First-principles data

Task: estimate the transition-state theory on optB88-vdW//r2SCAN+rVV10 result for (1-ethyl-1,4-cyclohexadiene)(ethylbenzene)ruthenium adsorbed on a full inhibitor layer of 3-hexyne (bound by hexyne → C6H9* + ½ H2; 2.7 per nm²), less one molecule per cell, on clean Cu(111) (cell footprint 1.48 nm²) (remark: not checked against measurements; with estimated vibrations).
Answer: Arrhenius activation energy of molecular desorption at 250 °C 1.16 eV, lg(k_des/s⁻¹), molecular desorption, T = 150 °C 5.2, lg(k_des/s⁻¹), molecular desorption, T = 250 °C 7.9 and lg(k_des/s⁻¹), molecular desorption, T = 350 °C 9.7

Task: estimate the transition-state theory on optB88-vdW//r2SCAN+rVV10 result for tris(tert-butoxy)(hydroxy)silane adsorbed on a full inhibitor layer of aniline (bound by aniline → C6H6N* + ½ H2; 2.7 per nm²), less one molecule per cell, on clean W(110) (cell footprint 1.48 nm²) (remark: not checked against measurements; with estimated vibrations).
Answer: Arrhenius activation energy of molecular desorption at 250 °C 1.59 eV, lg(k_des/s⁻¹), molecular desorption, T = 150 °C 0.7, lg(k_des/s⁻¹), molecular desorption, T = 250 °C 4.4 and lg(k_des/s⁻¹), molecular desorption, T = 350 °C 6.8